Simulation summary

## Be2B, (111) film, about 11 Å thick
DFT-r2SCAN results
DOS within ~0.2 eV of EF: 0.289 states/eV per atom

## titanium nickel germanide TiNiGe2, (110) thin film, thickness ≈ 10 Å, indices referred to the ordered cell, Ir substituted for the outermost Ni
r²SCAN+SOC results
DOS within ~0.2 eV of EF: 0.596 states/eV per atom